Compound; Symmetry; Method; Result
tetragonal Ca2RuN2; I4/mmm; DFT-r2SCAN; "ρ_calc 4.310 g/cm³; avg. NN distance rNN 2.091 Å; cell parameter a 3.633 Å; unit cell dimension c 12.22 Å; avg. NN distance at the Ca site (5 neighbors) 2.553 Å"
CsMgAuSe2; P2/c; DFT-r2SCAN; "ρ_calc 5.626 g/cm³; avg. NN distance rNN 2.725 Å; cell parameter a 8.010 Å; unit-cell parameter b 6.284 Å; unit cell dimension c 6.588 Å; conventional unit-cell parameter β 114.3 deg"
IrNi2MgB; P4/mmm; DFT-r2SCAN; "ρ_calc 9.513 g/cm³; avg. NN distance rNN 2.109 Å; cell parameter a 3.866 Å; unit cell dimension c 4.026 Å; avg. NN distance at the Mg site (12 neighbors) 2.772 Å"
monoclinic Cu2Ag3; C2/m; DFT-r2SCAN; "ρ_calc 9.950 g/cm³; avg. NN distance rNN 2.704 Å; cell parameter a 8.843 Å; unit-cell parameter b 3.834 Å; unit cell dimension c 6.201 Å; conventional unit-cell parameter β 134.3 deg"